Calculated properties

crystal & symmetry & system & theory & total energy per atom referenced to zero strain [meV/atom] & uniaxial stress (tension positive) [GPa] \\
\hline
Cd2SeTe & R3m, rhombohedral & -2% uniaxial strain along [0001] & CHGNet 0.3.0+D3(BJ) (machine-learned potential) & 0.468 & -0.186 \\